DFT results

According to r²SCAN's bands fitted to HSE06's (with spin-orbit coupling), CdMgTeS in P3m1 has an input bandgap (HSE06+SOC) of 1.37 eV. According to r2SCAN, the AlTiHf(11-24) surface in P63/mmc has a workfunction of 3.93 eV. At the r2SCAN level, the SnZn2O4(010) surface in Pnma shows an E_surf of 0.58 J m⁻². At the r2SCAN level, Mo9Se11 in Cmcm (remark: the magnetic order is undecided) shows a maximum magnetic moment on an individual atom of 0.17 μ_B, a saturation magnetisation μ_0M_s of 0.00 T, an absolute spin polarisation at the Fermi level of 0.00 % and an E(lowest non-FM order) − E(FM) of 0.0 meV per magnetic atom. According to r2SCAN, Mn4RuGa5 in P4/mmm has a volume per atom of 14.2 Å3/atom. At the r²SCAN, from the Fermi surface level, AlV4C3 MAX phase shows an average plasma frequency ωp of 2.52 eV. According to Boltzmann equation in the hybrid HSE06+D3, Sn5Te6 in R-3m has a ratio of coherences' conductivity κC to total lattice thermal conductivity at 300 K (Boltzmann equation, HSE06) of 9.23 % and a HSE06-BTE average phonon linewidth normalized by frequency at 300 K of 1.53 %. At the r²SCAN+U+rVV10 level, Mg2MnF6 in P42/mnm shows a crystallographic density Dx of 3.49 g cm⁻³ and an energy relative to the most stable decomposition products of 8 meV per atom. According to r2SCAN, Th2CN in P4/mmm has a volume per atom of 18.4 Å3/atom. According to r2SCAN, the hexagonal perovskite Ru2Ba3NaO9(0001) surface has an E_surf of 0.63 J m⁻². At the r²SCANh level, Bi2S6O21 in P-1 shows a static k value of 13.2. According to Boltzmann equation in r²SCAN, ZnCa2Se2S in Cmc21 has a fraction of the phonon thermal conductivity carried by interband tunneling at 300 K (r2SCAN BTE) of 12.25 %, a κL,max/κL,min (r2SCAN, 300 K) of 1.42, a lowest directional κL at 300 K (r2SCAN) of 1.56 W m⁻¹ K⁻¹, a mode-averaged phonon linewidth normalized by frequency at 300 K with the r2SCAN meta-GGA of 5.4 % and an average κL at 300 K (BTE, r2SCAN) of 1.95 W m⁻¹ K⁻¹. According to r²SCAN+D4, HfTe3 in P21/m has a volume per atom of 29.5 Å3/atom. At the HSE06 level, BaCaSn in Pnma shows a volume per atom of 38.3 Å3/atom. At the r²SCAN+rVV10 level, GdH2Cl in R-3m shows a maximum magnetic moment on an individual atom of 6.82 μ_B, a saturation magnetisation μ_0M_s of 0.00 T and an E(lowest non-FM order) − E(FM) of -4 meV per magnetic atom. According to r²SCAN0, Cd2CuF5 in Cmcm has a theoretical band gap of 2.72 eV. According to r²SCAN+rVV10, Bi3SbTe6 in R-3m has an elastic shear modulus of 19 GPa and an elastic modulus (E) of 47 GPa. At the r²SCAN+rVV10 level, Ga4PtMg in Cmcm shows a volume per atom of 17.3 Å3/atom. At the strained cells' levels (r²SCAN, without spin-orbit coupling) level, Ge2TeS2 in Cc shows a deformation potential E_def of the valence band of 1.9 eV. According to r2SCAN, Ti3Sc4O12 in P-1 has an elastic shear modulus of 84 GPa and an elastic modulus (E) of 220 GPa. According to r²SCAN with independent particles and HSE06's gap, where absorption reaches 1 per μm, Sr3GeO5 in P4/ncc has a photon energy at which the absorption coefficient reaches 1 μm⁻¹ of 4.71 eV. At the an independent-particle absorption spectrum (r²SCAN+U, shifted to HSE06's gap) level, Fe7O20P4 in P-1 (gap: HSE06, wavelength: 589, thickness: 200) shows a theoretical optical absorption edge minus bandgap of 0.00 eV, a refractive index at 589 nm of 1.85 and a birefringence at 589 nm of 0.784. According to r²SCAN+rVV10, HfMgN2 in I41/amd has an elastic shear modulus of 161 GPa and an elastic modulus (E) of 385 GPa. At the perturbation theory (r²SCAN) level, BaPo in Fm-3m shows a high-frequency dielectric constant used as input to AMSET of 6.0. According to HSE06, BaZr(BO3)2 in R-3c has a theoretical minimum direct band gap of 6.04 eV. At the r2SCAN level, monoclinic MoGd2O6 (remark: the magnetic order is undecided) shows a maximum magnetic moment on an individual atom of 6.85 μ_B, a saturation magnetisation μ_0M_s of 0.00 T and an E(lowest non-FM order) − E(FM) of -2 meV per magnetic atom. At the Ziman's formula (on r²SCAN's electron-phonon coupling, with PBEsol's spin-orbit correction) level, Au3Na2Ge in R-3m shows a (1/ρ)(dρ/dT) of the phonon-limited resistivity at 300 K in r2SCAN with any SOC correction of 0.344 % per K. At the r2SCAN level, orthorhombic SnSrO3 in Pnma (temperature: 300, carriers: electrons, doping: 19) shows an effective polar optical phonon energy of 55 meV and a longitudinal elastic stiffness given to AMSET of 276 GPa. At the a fit to the RPA's screening (on r²SCAN's bands) level, chalcopyrite MgSiAs2 shows a range-separation parameter of 1.17 Å⁻¹. At the r2SCAN level, Ta4Cu2O11 in C2/c shows a compression modulus of 206 GPa. According to r²SCAN+U, FeCu2Na3O6 in C2/m has a compression modulus of 93 GPa. According to BSE on r²SCAN, BiZrO4 in P-1 (element: O, site: O5) has a Bethe-Salpeter exciton binding energy Eb of the first O 1s absorption peak of 0.0 eV and a X-ray linear dichroism (XLD) at the oxygen K edge of 2.48 Mb.